When Y3Si3O10F (P21/c) is calculated with r2SCAN, the per-atom electron population of the occupied F(2p) states is 5.6 and the F 2p-band center vs. VBM (occupied states) is -3.73 eV.
We ran r2SCAN on Sc6GeAs2Te3 (C2/m) and found that its per-atom electron population of the occupied Te(5p) states is 4.7 and its barycentre of the filled part of the Te 5p band referenced to the Fermi energy is -3.97 eV.
We ran r2SCAN+U on Sr2Cu(SeO3)2Cl2 (P21/c) and found that its per-atom electron population of the occupied Cu(3d) states is 9.2, its Cu 3d-band center vs. VBM (occupied states) is -3.42 eV, its per-atom electron population of the occupied Se(4p) states is 2.1, its Se 4p-band center vs. VBM (occupied states) is -5.06 eV, its per-atom electron population of the occupied Cl(3p) states is 5.8 and its Cl 3p-band center vs. VBM (occupied states) is -1.21 eV.
We ran r2SCAN+rVV10 on FrRbBr2 (R-3m) and found that its per-atom electron population of the occupied Rb(4p) states is 6.0, its Rb 4p-band center vs. VBM (occupied states) is -8.70 eV, its per-atom electron population of the occupied Br(4p) states is 5.8 and its Br 4p-band center vs. VBM (occupied states) is -0.32 eV.
We ran r2SCAN on Fe3Co (Pmma) and found that its per-atom electron population of the occupied Fe(3d) states is 6.8, its barycentre of the filled part of the Fe 3d band referenced to the Fermi energy is -2.51 eV, its per-atom electron population of the occupied Co(3d) states is 7.7 and its barycentre of the filled part of the Co 3d band referenced to the Fermi energy is -2.78 eV.
We ran r2SCAN on Zr3Fe2Co (Cmmm) and found that its per-atom electron population of the occupied Zr(4d) states is 3.2, its barycentre of the filled part of the Zr 4d band referenced to the Fermi energy is -2.16 eV, its per-atom electron population of the occupied Fe(3d) states is 6.9, its barycentre of the filled part of the Fe 3d band referenced to the Fermi energy is -1.57 eV, its per-atom electron population of the occupied Co(3d) states is 7.8 and its barycentre of the filled part of the Co 3d band referenced to the Fermi energy is -2.23 eV.
We ran r2SCAN on LaYUO6 (P-31c) and found that its per-atom electron population of the occupied La(5d) states is 1.0, its La 5d-band center vs. VBM (occupied states) is -2.33 eV, its per-atom electron population of the occupied La(4f) states is 0.2, its La 4f-band center vs. VBM (occupied states) is -1.38 eV, its per-atom electron population of the occupied Y(4d) states is 1.1 and its Y 4d-band center vs. VBM (occupied states) is -2.21 eV.
When CaMgGa2 (Pnma) is calculated with r2SCAN, the per-atom electron population of the occupied Ga(4s) states is 1.3, the barycentre of the filled part of the Ga 4s band referenced to the Fermi energy is -6.32 eV, the per-atom electron population of the occupied Ga(4p) states is 3.0 and the barycentre of the filled part of the Ga 4p band referenced to the Fermi energy is -2.17 eV.
When Zr2Ir3Ga9 (Cmcm) is calculated with r2SCAN, the per-atom electron population of the occupied Zr(4d) states is 3.1, the barycentre of the filled part of the Zr 4d band referenced to the Fermi energy is -2.92 eV, the per-atom electron population of the occupied Ir(5d) states is 8.1, the barycentre of the filled part of the Ir 5d band referenced to the Fermi energy is -3.80 eV, the per-atom electron population of the occupied Ga(4s) states is 1.0 and the barycentre of the filled part of the Ga 4s band referenced to the Fermi energy is -7.73 eV.
When La2RuIn3 (P63/mmc) is calculated with r2SCAN, the per-atom electron population of the occupied In(5s) states is 1.0, the barycentre of the filled part of the In 5s band referenced to the Fermi energy is -5.82 eV, the per-atom electron population of the occupied In(5p) states is 2.1 and the barycentre of the filled part of the In 5p band referenced to the Fermi energy is -2.56 eV.
When MoRu3 (Pmm2) is calculated with r2SCAN, the per-atom electron population of the occupied Mo(4d) states is 5.1, the barycentre of the filled part of the Mo 4d band referenced to the Fermi energy is -2.79 eV, the per-atom electron population of the occupied Ru(4d) states is 7.2 and the barycentre of the filled part of the Ru 4d band referenced to the Fermi energy is -2.92 eV.
We ran r2SCAN+rVV10 on ZrS2 (P63mc) and found that its per-atom electron population of the occupied Zr(4d) states is 2.6, its per-atom electron population of the occupied S(3p) states is 4.6 and its S 3p-band center vs. VBM (occupied states) is -2.33 eV.
When PaSbS4 (C2/m) is calculated with r2SCAN+rVV10, the per-atom electron population of the occupied Pa(6d) states is 2.7, the per-atom electron population of the occupied Pa(5f) states is 1.6, the Pa 5f-band center vs. VBM (occupied states) is -1.62 eV, the per-atom electron population of the occupied Sb(5s) states is 1.9, the Sb 5s-band center vs. VBM (occupied states) is -7.63 eV and the per-atom electron population of the occupied Sb(5p) states is 2.2.
When La4Ga (P-421c) is calculated with r2SCAN, the per-atom electron population of the occupied Ga(4p) states is 2.1 and the barycentre of the filled part of the Ga 4p band referenced to the Fermi energy is -1.24 eV.
We ran r2SCAN on Ce2CoIn8 (P4/mmm) and found that its per-atom electron population of the occupied In(5s) states is 1.1, its barycentre of the filled part of the In 5s band referenced to the Fermi energy is -5.40 eV, its per-atom electron population of the occupied In(5p) states is 1.9 and its barycentre of the filled part of the In 5p band referenced to the Fermi energy is -2.86 eV.
When TiFeGa5 (P4/mmm) is calculated with r2SCAN, the per-atom electron population of the occupied Ga(4p) states is 2.1 and the barycentre of the filled part of the Ga 4p band referenced to the Fermi energy is -4.39 eV.
We ran r2SCAN on SrSn(PO4)2 (P-3) and found that its per-atom electron population of the occupied O(2p) states is 5.1 and its O 2p-band center vs. VBM (occupied states) is -2.69 eV.
We ran r2SCAN on PtZnBi (F-43m) and found that its per-atom electron population of the occupied Pt(5d) states is 9.2, its barycentre of the filled part of the Pt 5d band referenced to the Fermi energy is -3.53 eV, its per-atom electron population of the occupied Zn(3d) states is 10, its barycentre of the filled part of the Zn 3d band referenced to the Fermi energy is -7.38 eV, its per-atom electron population of the occupied Bi(6s) states is 1.9 and its barycentre of the filled part of the Bi 6s band referenced to the Fermi energy is -11.32 eV.
We ran r2SCAN+rVV10 on Ba5InTe6 (C2/m) and found that its per-atom electron population of the occupied Ba(5p) states is 6.0, its Ba 5p-band center vs. VBM (occupied states) is -13.21 eV, its per-atom electron population of the occupied In(5s) states is 1.5, its In 5s-band center vs. VBM (occupied states) is -3.93 eV, its per-atom electron population of the occupied In(5p) states is 1.4 and its per-atom electron population of the occupied Te(5s) states is 1.8.
When NpOs2Si2 (I4/mmm) is calculated with r2SCAN, the per-atom electron population of the occupied Si(3p) states is 2.7 and the barycentre of the filled part of the Si 3p band referenced to the Fermi energy is -4.04 eV.
When La2MgAu3Al4 (P-4m2) is calculated with r2SCAN, the per-atom electron population of the occupied La(5d) states is 2.3, the barycentre of the filled part of the La 5d band referenced to the Fermi energy is -2.06 eV, the per-atom electron population of the occupied La(4f) states is 0.1, the barycentre of the filled part of the La 4f band referenced to the Fermi energy is -1.71 eV, the per-atom electron population of the occupied Au(5d) states is 9.5 and the barycentre of the filled part of the Au 5d band referenced to the Fermi energy is -5.32 eV.
When Ba2CuGa5 (Cmcm) is calculated with r2SCAN, the per-atom electron population of the occupied Ba(5p) states is 5.9, the barycentre of the filled part of the Ba 5p band referenced to the Fermi energy is -13.52 eV, the per-atom electron population of the occupied Cu(3d) states is 9.8, the barycentre of the filled part of the Cu 3d band referenced to the Fermi energy is -2.66 eV, the per-atom electron population of the occupied Ga(4s) states is 1.2 and the barycentre of the filled part of the Ga 4s band referenced to the Fermi energy is -5.94 eV.
We ran r2SCAN on MgPd2Sn (Fm-3m) and found that its per-atom electron population of the occupied Pd(4d) states is 9.5, its barycentre of the filled part of the Pd 4d band referenced to the Fermi energy is -3.41 eV, its per-atom electron population of the occupied Sn(5s) states is 1.4, its barycentre of the filled part of the Sn 5s band referenced to the Fermi energy is -8.31 eV, its per-atom electron population of the occupied Sn(5p) states is 3.2 and its barycentre of the filled part of the Sn 5p band referenced to the Fermi energy is -3.70 eV.
We ran r2SCAN on Li3Ac2InPb4 (P-4m2) and found that its per-atom electron population of the occupied In(5p) states is 2.0, its barycentre of the filled part of the In 5p band referenced to the Fermi energy is -3.35 eV, its per-atom electron population of the occupied Pb(6s) states is 1.5, its barycentre of the filled part of the Pb 6s band referenced to the Fermi energy is -8.82 eV, its per-atom electron population of the occupied Pb(6p) states is 3.0 and its barycentre of the filled part of the Pb 6p band referenced to the Fermi energy is -2.14 eV.